Computed values

HSE06 run on Al adatom on free-standing monolayer 2H-MoS₂ (remark: depends on the cell's size; not checked against measurements) finished: formation energy when neutral (from fcc Al) = 2.10 eV
B2GP-PLYP-D3(BJ)//ωB97X-D3(BJ) run on gas-phase dissociative ionization e⁻ + HfCl3(OiPr) → HfCl3⁺ + OiPr + 2 e⁻ (remark: not checked against measurements) finished: thermochemical threshold energy at 0 K = 13.37 eV